First-principles data

Within HSE06, NbSeBr<sub>3</sub> in P2/c, No. 13 is found to have a calculated band gap of 1.69 eV.
Within r2SCAN, Fe<sub>5</sub>Ni<sub>2</sub>(001) surface in I4/mmm, No. 139 is found to have a surface energy γ of 2.23 J/m².